Calculated properties

- Mg2SnGeO6 [R3]: RPBE effective mass of electrons 0.30 m_0
- InGaAl2O6 [R3]: DFT-LDA (remark: without LO-TO splitting) ω_max(Γ) 702 cm⁻¹